DFT results

parallel WSi2N4 bilayer sliding from AbBcBbA BcCaCcB to AbBcBbA CaAbAaC stacking, with -4% biaxial strain applied, stacking notation starts at the bottom, capitals mark anions | LDA (remark: not checked against measurements) | 2D elastic tensor component C11 of one layer: 724.3 N/m | 2D elastic tensor component C12 of one layer: 248.8 N/m